DFT results

bare TiN(100) surface, (cyclopentadienyl)indium adsorbed on a full inhibitor layer of butanethiol (bound by BuSH → C4H9S* + ½ H2; 5.6 per nm²), less one molecule per cell,, 1.78 nm² supercell by r2SCAN+rVV10 (remark: not checked against measurements; its electronic state is in doubt; the reference layer relaxed to a lower form) -> non-dissociative adsorption energy (negative if bound) -0.38 eV
methylated amorphous SiO2 (a model of SiOCH), with 2.8 Si-CH3 and 1.4 OH per nm², reaction [C7H18NO2Si]* + Ru(tmm)(CO)3 → [C7H18NO2Si]Ru(tmm)(CO)2* + CO (Ru(tmm)(CO)3 = tricarbonyl(trimethylenemethane)ruthenium) at a full inhibitor layer of (3-aminopropyl)triethoxysilane (bound by APTES + H* → SiC7H18NO2* + C2H6O; 0.7 per nm²), 1.45 nm² cell by rev-vdW-DF2//r2SCAN+rVV10 (remark: not checked against measurements; one patch of a glass that a learned potential made; the slab may have a lower form) -> energy change of reaction from isolated reactants to adsorbed products 0.31 eV, net reaction energy with reactants and products at infinite separation 0.48 eV
amorphous HfO$_2$ with 6.7 OH/nm², (cyclopentadienyl)trimethoxohafnium adsorbed on a full inhibitor layer of acetic acid (bound by AcOH + OH* → C2H3O2* + H2O; 6.7 per nm²), 1.19 nm² supercell by r2SCAN+rVV10 (remark: not checked against measurements; one patch of a glass that a learned potential made) -> non-dissociative adsorption energy (negative if bound) -0.91 eV
bare copper(111), reaction Ta(NtBu)(NMe2)3 → Ta(NtBu)(NMe2)2* + NMe2* (Ta(NtBu)(NMe2)3 = (tert-butylimido)tris(dimethylamido)tantalum) at a full inhibitor layer of butanethiol (bound by BuSH → C4H9S* + ½ H2; 6.1 per nm²), 1.48 nm² supercell, gas pressure 10 Pa by transition-state theory on r2SCAN+rVV10 (remark: not checked against measurements; a higher saddle may lie on the way; a product has no bond to the surface, and might desorb; a surface atom is drawn up, over an unknown barrier; from a constrained structure, not a true saddle; includes a rearrangement of the surface; with estimated vibrations) -> common logarithm of the rate coefficient for the reverse process (per second) at 250 °C 7.3
bare W(110), reaction MoO2Br2 → MoO2Br* + Br*, 1.13 nm² cell, gas at 10 Pa by transition-state theory on r2SCAN+rVV10 (remark: this method missed its lab check on sticking probabilities; a higher saddle may lie on the way; a lower, reacted state exists; the saddle may be that of another motion) -> Arrhenius activation energy at 250 °C, relative to the adsorbed state 0.07 eV, log10 of the pre-exponential factor for the reaction from the adsorbed state in s⁻¹ at 250 °C 12.2, common logarithm of the forward reaction rate coefficient (per second, from the adsorbed state) at 250 °C 11.5, common logarithm of the rate coefficient for the reverse process (per second) at 250 °C 10.7, log10(r$_{fwd}$ / s⁻¹) per site at 250 °C, reverse reaction neglected 4.1
bare ruthenium(0001), tetrakis(dimethylamido)hafnium adsorbed on a full inhibitor layer of diethyl disulfide (bound by Et2S2 → 2 C2H5S*; 2.5 per nm²), 1.57 nm² supercell by r2SCAN+rVV10 (remark: not checked against measurements) -> non-dissociative adsorption energy (negative if bound) -0.69 eV
amorphous Si3N4 with 4.3 NH2 and 4.3 NH per nm², reaction N-H* + Ru(EtCp)2 → N-Ru(EtCp)* + EtCpH (Ru(EtCp)2 = bis(ethylcyclopentadienyl)ruthenium) at a full inhibitor layer of 1,2-ethanedithiol (bound by ethanedithiol + NH2* → C2H5S2* + NH3; 3.4 per nm²), less one molecule per cell,, 1.16 nm² cell, gas at 10 Pa by transition-state theory on ωB97M-V//r2SCAN+rVV10 (remark: not checked against measurements; a lower path may exist; an unconfirmed saddle; its edge-sharing tetrahedra may be unusually reactive; one patch of a glass that a learned potential made; the reference layer relaxed to a lower form; the slab has a lower form; with estimated vibrations) -> common logarithm of the forward reaction rate coefficient (per second, from the adsorbed state) at 250 °C -17.0
amorphous WO3 with 4.1 OH per nm² (a model of tungsten's native oxide), carrying the product of O-H* + Mo(NtBu)2(NMe2)2 → O-Mo(NtBu)2(NMe2)* + HNMe2, H2 adsorbed, 1.46 nm² supercell, gas pressure 10 Pa by transition-state theory on HSE06-D3(BJ)//r2SCAN+rVV10 (remark: not checked against measurements; one patch of a glass that a learned potential made; the precursor's own reaction is doubtful) -> log₁₀ of the equilibrium fractional surface coverage of the undissociated molecule at 250 °C, reactions excluded -8.2
clean distorted cubic-phase TaN(100), reaction MoOF4 → MoF4* + O*, 1.54 nm² supercell by optB88-vdW//r2SCAN+rVV10 (remark: not checked against measurements; a structure isn't fully relaxed; its electronic state is in doubt; other bonds change too; the ideal slab's distortion is peculiar to this cell) -> energy change of reaction from isolated reactants to adsorbed products -6.46 eV
amorphous Al$_2$O$_3$ with 7.2 OH/nm², MoO2Cl2 adsorbed on a full inhibitor layer of (dimethylamino)dimethyl(octyl)silane (bound by SiMe2(nOct)(NMe2) + H* → SiC10H23* + C2H7N; 2.7 per nm²), 1.11 nm² supercell by transition-state theory on ωB97M-V//r2SCAN+rVV10 (remark: not checked against measurements; one patch of a glass that a learned potential made; the slab has a lower form; with estimated vibrations) -> Arrhenius parameter E$_a$ of molecular desorption at 400 °C 0.51 eV, log10 of the first-order rate constant for molecular desorption in s⁻¹ at 250 °C 11.5, log10 of the first-order rate constant for molecular desorption in s⁻¹ at 400 °C 12.6
2×1 reconstruction of Si(100) with one NH$_2$ and one H coadsorbed on each dimer and NH$_2$ at the same end of every dimer in a row, reaction Ru(dmbd)(CO)3 → Ru(dmbd)(CO)2* + CO (Ru(dmbd)(CO)3 = tricarbonyl(2,3-dimethylbutadiene)ruthenium), 1.18 nm² supercell by rev-vdW-DF2//r2SCAN+rVV10 (remark: not checked against measurements) -> energy change of reaction from isolated reactants to adsorbed products 0.61 eV, net reaction energy with reactants and products at infinite separation 0.73 eV, desorption energy E$_{des}$ of the gas-phase product 0.12 eV